DFT results

[TASK on r2SCAN+rVV10 geometries] a shorted capacitor of wurtzite AlN (0001) between Pt(111) electrodes, 8 cation planes thick, fcc Pt strained to fit the film, abrupt single-domain model, with 1/3 H added for each outermost cation at its top interface, polarized toward the top interface (remark: not checked against measurements; an electrode reconstructed): out-of-plane electric field in the film (negative if it opposes the polarization) = -0.7 MV/cm
[LDA on r2SCAN+rVV10 geometries] short-circuited Mo(110)/HfO₂(001)/Mo(110) capacitor with a polar Pca2_1 film, 8 cation planes thick, bcc Mo strained to fit the film, abrupt single-domain model, polarization counted from cubic fluorite, with 1 O added for each outermost cation at its top interface, polarized toward the top interface (remark: not checked against measurements): out-of-plane electric field in the film (negative if it opposes the polarization) = 0.3 MV/cm
[PBEsol on r2SCAN+rVV10 geometries] (001)-oriented polar orthorhombic Hf₀.₅Zr₀.₅O₂ (space group Pca2_1) between short-circuited nitrogen-terminated TiN(111) electrodes, 8 cation planes thick, ordered alloy, rock-salt TiN strained to fit the film, abrupt single-domain model, polarization counted from cubic fluorite, with 1/2 O removed for each outermost cation at its top interface, polarized toward the top interface (remark: not checked against measurements; an electrode reconstructed): out-of-plane electric field in the film (negative if it opposes the polarization) = 1.1 MV/cm
[PBEsol on r2SCAN+rVV10 geometries] shorted MIM capacitor with a wurtzite Al₀.₆₇Sc₀.₃₃N(0001) dielectric and Mo(110) electrodes, 8 cation planes thick, ordered alloy with zigzag chains of the rarer cation, bcc Mo strained to fit the film, abrupt single-domain model, with Nb in place of the metal of the electrode's first plane at its top interface, polarized toward the top interface (remark: not checked against measurements): out-of-plane electric field in the film (negative if it opposes the polarization) = 1.6 MV/cm
[LDA on r2SCAN+rVV10 geometries] short-circuited Ru(0001)/wurtzite Al₀.₆₇Sc₀.₃₃N(0001)/Ru(0001) capacitor, 8 cation planes thick, ordered alloy with zigzag chains of the rarer cation, hcp Ru strained to fit the film, abrupt single-domain model, with 1/3 N added for each outermost cation at its top interface, polarized away from the top interface (remark: not checked against measurements): out-of-plane electric field in the film (negative if it opposes the polarization) = -1.5 MV/cm
[RPBE on r2SCAN+rVV10 geometries] (001)-oriented polar orthorhombic HfO₂ (space group Pca2_1) between short-circuited titanium-terminated TiN(111) electrodes, 8 cation planes thick, rock-salt TiN strained to fit the film, abrupt single-domain model, polarization counted from cubic fluorite, with 1/2 O removed for each outermost cation at its top interface, polarized away from the top interface (remark: not checked against measurements): out-of-plane electric field in the film (negative if it opposes the polarization) = 0.3 MV/cm
[PBEsol on r2SCAN+rVV10 geometries] short-circuited Mo(110)/Hf₀.₅Zr₀.₅O₂(001)/Mo(110) capacitor with a polar Pca2_1 film, 8 cation planes thick, ordered alloy, bcc Mo strained to fit the film, abrupt single-domain model, polarization counted from cubic fluorite, with W in place of the metal of the electrode's first plane at its top interface, polarized toward the top interface (remark: not checked against measurements): out-of-plane electric field in the film (negative if it opposes the polarization) = 2.3 MV/cm
[r2SCAN+rVV10] short-circuited Ru(0001)/HfO₂(111)/Ru(0001) capacitor with a polar Pca2_1 film, 6 cation planes thick, hcp Ru strained to fit the film, abrupt single-domain model, polarization counted from cubic fluorite, with 1/2 O added and 1/2 H added for each outermost cation at its top interface, polarized toward the top interface (remark: not checked against measurements): out-of-plane electric field in the film (negative if it opposes the polarization) = 1.6 MV/cm
[LDA on r2SCAN+rVV10 geometries] short-circuited Re(0001)/ZrO₂(111)/Re(0001) capacitor with a polar Pca2_1 film, 6 cation planes thick, hcp Re strained to fit the film, abrupt single-domain model, polarization counted from cubic fluorite (remark: not checked against measurements): out-of-plane electric field in the film (negative if it opposes the polarization) = -1.2 MV/cm
[PBEsol on r2SCAN+rVV10 geometries] a shorted capacitor of polar (Pca21) Hf0.5Zr0.5O2 (001) between VO2-ended SrVO3(001) electrodes, 8 cation planes thick, ordered alloy, cubic perovskite SrVO3 strained to fit the film, abrupt single-domain model, polarization counted from cubic fluorite (remark: not checked against measurements; the electrode is strained by up to 6.8%; an electrode reconstructed; sensitive to spin): out-of-plane electric field in the film (negative if it opposes the polarization) = 2.0 MV/cm
[RPBE on r2SCAN+rVV10 geometries] shorted MFM capacitor with a Pca21 ZrO₂(001) ferroelectric layer and LaNiO₃(001) electrodes (NiO₂ termination), 8 cation planes thick, cubic perovskite LaNiO3 strained to fit the film, abrupt single-domain model, polarization counted from cubic fluorite (remark: not checked against measurements; the electrode is strained by up to 5.7%; an electrode reconstructed; sensitive to spin; carriers spilled into the film in r2SCAN+rVV10, so barriers and fields reflect a pinned band edge, not the interface): out-of-plane electric field in the film (negative if it opposes the polarization) = -0.1 MV/cm
[r2SCAN+rVV10] a shorted capacitor of tetragonal (P4mm) KNbO3 (001) between Ru-ended RuAl(001) electrodes, 16 cation planes thick, ending in NbO2 below and KO above, CsCl-type RuAl strained to fit the film, abrupt single-domain model, polarized toward the top interface (remark: not checked against measurements; the electrode is strained by up to 5.8%; sensitive to the k-mesh; carriers spilled into the film in r2SCAN+rVV10, so barriers and fields reflect a pinned band edge, not the interface): out-of-plane electric field in the film (negative if it opposes the polarization) = -2.6 MV/cm
[PBEsol on r2SCAN+rVV10 geometries] short-circuited Ru(0001)/ZrO₂(111)/Ru(0001) capacitor with a polar Pca2_1 film, 6 cation planes thick, hcp Ru strained to fit the film, abrupt single-domain model, polarization counted from cubic fluorite, with 1/2 O removed and 1/2 F added for each outermost cation at its top interface, polarized away from the top interface (remark: not checked against measurements): out-of-plane electric field in the film (negative if it opposes the polarization) = 2.8 MV/cm
[TASK on r2SCAN+rVV10 geometries] short-circuited Ru(0001)/wurtzite AlN(0001)/Ru(0001) capacitor, 8 cation planes thick, hcp Ru strained to fit the film, abrupt single-domain model, with 1/3 H added for each outermost cation at its top interface, polarized toward the top interface (remark: not checked against measurements): out-of-plane electric field in the film (negative if it opposes the polarization) = 0.5 MV/cm
[PBEsol on r2SCAN+rVV10 geometries] wurtzite Al₀.₆₇Sc₀.₃₃N(0001) film sandwiched between Ti-terminated TiN(111) electrodes under short-circuit conditions, 8 cation planes thick, ordered alloy with zigzag chains of the rarer cation, rock-salt TiN strained to fit the film, abrupt single-domain model, with Nb in place of the metal of the electrode's first plane at its top interface, polarized away from the top interface (remark: not checked against measurements; the electrode is strained by up to 5.6%): out-of-plane electric field in the film (negative if it opposes the polarization) = 5.4 MV/cm
[r2SCAN+rVV10] shorted MIM capacitor with a wurtzite Al₀.₆₇Sc₀.₃₃N(0001) dielectric and Pt(111) electrodes, 8 cation planes thick, ordered alloy with zigzag chains of the rarer cation, fcc Pt strained to fit the film, abrupt single-domain model, with Ru in place of the metal of the electrode's first plane at its top interface, polarized away from the top interface (remark: not checked against measurements; an electrode reconstructed): out-of-plane electric field in the film (negative if it opposes the polarization) = 3.6 MV/cm
[LDA on r2SCAN+rVV10 geometries] wurtzite AlN(0001) film sandwiched between Ti-terminated TiN(111) electrodes under short-circuit conditions, 8 cation planes thick, rock-salt TiN strained to fit the film, abrupt single-domain model, with 2/3 N added for each outermost cation at its top interface, polarized toward the top interface (remark: not checked against measurements): out-of-plane electric field in the film (negative if it opposes the polarization) = 4.3 MV/cm